BaSrZrTiO6 [Pmmm]; PBE+U (remark: doubtful: it includes the strain energy of another functional's geometry); formation energy referenced to the P4/mmm phases of Ba2ZrTiO6 and Sr2ZrTiO6: 1.862 meV per atom